Simulation summary

Formula, Space group, Functional, ΔEf [eV/atom]
ordered Cs0.5K0.5Br, R-3m, HSE06, -1.94
Ce2N2Te, P-3m1, PET-OMat-S (machine-learned potential), -1.56